We ran HSE06 hybrid DFT on vanadium in place of silicon close to where SiO₂ meets the polar surfaces of the 4H polytype of SiC (interface 2: SiO₂ on C-face 4H-SiC(0001̄), depth in SiC: 1.3 Å, nearest neighbors of site: 4 C) (remark: one site in one model) and found that its 0/-1 CTL referenced to the VBM of amorphous SiO₂ is 4.54 eV and its EC − Et (0/-1, a-SiO₂) is 2.93 eV.
When an extra hydrogen atom in an interstitial position near the (001) Si/SiO₂ boundary (atomistic model 3) (d = 1.3 Å from interface 1 into a-SiO₂, bonding: 1 Si (q = +1), 1 Si (q = -1)) is calculated with HSE06 hybrid DFT (remark: one site in one model; one charge is only metastable; its rebonding leaves an atom further out short of a bond; the H stays a proton, with its electrons on the stack's own atoms; this method missed its lab check), the 0/-1 CTL referenced to the VBM of amorphous SiO₂ is 4.64 eV and the EC − Et (0/-1, a-SiO₂) is 2.83 eV.